compound & space group & case & method & remark & result \\
\hline
α-quartz silicon dioxide & P3_221 & (C_Si–C_O) defect complex, charge 0, C1 symmetry & RPBE at r2SCAN's lattice & - & C-C bond distance at the defect site 1.375 Å; average C–O distance over 2 O neighbors of the defect C atom closest to O 1.343 Å \\
4H-carborundum & P6_3mc & (C_Si–C_Si) defect complex, 4H polytype, charge +2, C1 symmetry & RPBE at r2SCAN's lattice & the structure may be metastable in r2SCAN; the structure changed as it relaxed; further local modes may be missing & shortest C–C bond length at the defect 1.512 Å; mean distance from C to 3 C neighbours (for the defect's C with the longer distance to its nearest C) 1.529 Å \\
ordered Hf0.5Zr0.5O2 & Pc & (C_O–C_O) defect complex, polar orthorhombic phase, Hf and Zr in alternate (001) planes, charge 0, at a 4-fold site of O, C1 symmetry & DFT-r2SCAN & - & C-C bond distance at the defect site 1.363 Å; total spin moment m_spin 0 μ_B \\
monoclinic hafnium dioxide & P2_1/c & (C_O–C_O) defect complex, charge +1, at a 3-fold site of O, C1 symmetry & DFT-r2SCAN & - & C-C bond distance at the defect site 1.300 Å; total spin moment m_spin 1 μ_B \\